{"compound": "freestanding HfO2 membrane with (101) faces and 5 cation layers, derived from the tetragonal P42/nmc polymorph", "system": "hkl for a 3.6 × 3.6 × 5.2 Å cell, ε_biax = -3%, bare", "method": "r²SCAN+rVV10", "remark": "not checked against measurements", "separation of cation layers 1 and 2 (layer 1 outermost, mean of the two faces) [Å]": 2.987, "separation of cation layers 2 and 3 (layer 1 outermost, mean of the two faces) [Å]": 3.057}
{"compound": "H-covered Si(001)-(2×1) whose reaction site has one C atom directly underneath", "system": "reaction GeH4(g) + H* → GeH3* + H2(g) (exchange with a surface group; the molecule's Ge atom gives one of its own H atoms to the leaving group, and takes the surface's) at a surface Si atom, 2.36 nm² slab cell", "method": "ωB97M-V//r²SCAN+rVV10 with a CCSD(T) cluster correction", "remark": "not checked against measurements", "activation barrier relative to the adsorbed state [eV]": 2.24, "ETS relative to separated reactants [eV]": 1.97, "barrier for the back reaction of the adsorbed products [eV]": 2.29, "effective energy barrier including the desorption step (largest climb from any state to any later state) [eV]": 2.24}
{"compound": "SBr⁻ formation by gas-phase elimination of atomic F from SFBr⁻", "method": "ωB97M-V//ωB97X-D3(BJ)", "remark": "not checked against measurements", "dissociation energy D_0 [eV]": 2.85}
{"compound": "HfO2 (polar orthorhombic Pca2₁) doped with Be on 9.38% of the cation sublattice and charge-balanced by vacancies on 4.69% of O sites", "system": "cell and ions relaxed to zero stress, single Hf29Be3O61 SQS cell, single-domain state, 1 along the long axis, 3 along P measured from the fluorite phase", "method": "r²SCAN+rVV10", "remark": "not checked against measurements; the polar phase is strongly distorted; a more distorted form of the stress-free polar phase is lower", "d33 piezoelectric coefficient [pm/V]": -1.1, "d31 piezoelectric coefficient [pm/V]": -1.0, "d32 piezoelectric coefficient [pm/V]": -1.8, "d15 piezoelectric coefficient [pm/V]": 0.8, "d24 piezoelectric coefficient [pm/V]": 9.3, "substrate-clamped piezoelectric response d33,f along c [pm/V]": -1.98}
{"compound": "P21/c HfO2 with 6.25% of the cations replaced by La and 6.25% by Nb", "system": "0 GPa, Hf28La2Nb2O64 quasirandom supercell, single configuration", "method": "HSE06", "remark": "not checked against measurements", "one third of the trace of the optical dielectric tensor": 4.35}
{"compound": "InP", "system": "substitutional Cd impurity at the In site (Cd_In), defects of charge -1, ignoring scattering from mobile carriers", "method": "PBEsol (partly with r²SCAN force constants) + T-matrix and Boltzmann transport", "remark": "the same calculation in r2SCAN missed its lab check on dopants that give free carriers; the defect's scattering is probably a little low", "κ_lat(300 K) at a defect concentration of 1×10¹⁷ cm⁻³ [W/m·K]": 51.1, "phonon thermal conductivity at 300 K and a defect density of 1 × 10¹⁸ cm⁻³ [W/m·K]": 50.9, "κ_lat(300 K) at a defect concentration of 1×10¹⁹ cm⁻³ [W/m·K]": 48.9, "lattice thermal conductivity κL (300 K, 1e20 defects/cm³) [W/m·K]": 38.0, "300 K lattice thermal conductivity at a defect density of 1E21 cm-3 [W/m·K]": 20.8}
{"compound": "an O vacancy with 2 La in place of 2 Hf beside it near the interface of monoclinic HfO2(001) on amorphous SiO2", "system": "0.7 Å into the monoclinic HfO2 from interface 1", "method": "HSE06", "remark": "one site in one model", "M_tot (spin) for charge state +1 [μ_B]": 1, "maximum Hirshfeld spin moment on a single atom (O), charge state +1 [μ_B]": 0.66}
{"compound": "bare Cu(111)", "system": "C6H6 adsorbed, 0.88 nm² cell", "method": "r²SCAN+rVV10", "dipole moment change per cell upon adsorption (positive end outward = positive) [e Å]": 0.42, "Δφ on adsorption [eV]": -0.85, "ZPVE contribution to the adsorption energy [eV]": 0.00, "ΔS_ads^harm at 250 °C, 1 bar [J/(mol K)]": -128}
{"compound": "AlN (wurtzite), Mg content 16.7% and Zr content 16.7% of cation sites", "system": "(0001) film, +2% biaxial strain, one Al32Mg8Zr8N48 SQS", "method": "r²SCAN+rVV10", "remark": "not checked against measurements", "low-frequency dielectric constant for E ⊥ c, clamped cell": 9.72, "static dielectric tensor component ε33 at fixed strain": 14.28}
{"compound": "gas-phase dissociative electron attachment e⁻ + AlH3(NEtMe2) → AlH2(NEtMe2) + H⁻", "method": "ωB97M-V//ωB97X-D3(BJ)", "remark": "not checked against measurements", "minimum energy thermochemically required for the reaction at 0 K [eV]": 3.10}
{"compound": "a free-standing (0001) film of 8 cation layers cut from α (corundum, R-3c) Al2O3", "system": "indexed on a 4.8 × 4.8 × 13.0 Å cell, with 1 HCl taken up on each face per 20 Å² cell", "method": "one-shot HSE06 on r²SCAN+rVV10 orbitals and geometries", "remark": "not checked against measurements", "surface energy (mean of both faces, relative to the crystal and free HCl at 0 K) [J/m^2]": 0.27, "E − E(bulk R-3c corundum + free HCl) at 0 K [meV per cation]": 41.6, "energy of adsorption on the initially bare film, per HCl (negative when energetically favoured) [eV]": -1.794}
{"compound": "organosilicate glass (SiCOH) with one methyl group to three Si (modelled as Si30C10O55H30)", "system": "reaction Si-CH3 + NH3 → Si-NH2 + CH4 of one molecule with one Si-CH3 bond, at one 1.83 Å bond picked as typical, with the attacked Si bonded to 3 O and 1 C, and the leaving C to 3 H and 1 Si at angles of 108°, 112° and 113° to the bond", "method": "transition-state theory on r²SCAN+rVV10", "remark": "not checked against measurements; the glass is a bond-switching model; no tunnelling or back reaction", "base-10 logarithm of the ZPE-inclusive rate prefactor in s⁻¹ at 25 °C": 13.9, "lg k at 400 °C (rate constant k in s⁻¹, reactant molecule already beside the bond)": -4.7, "lg r at 400 °C (reaction frequency r per bond in s⁻¹, gas uptake equilibrated at 1 bar)": -9.6, "base-10 logarithm of the ZPE-inclusive rate prefactor in s⁻¹ at 400 °C": 12.6, "lg k at 900 °C (rate constant k in s⁻¹, reactant molecule already beside the bond)": 2.2, "lg r at 900 °C (reaction frequency r per bond in s⁻¹, gas uptake equilibrated at 1 bar)": -3.0}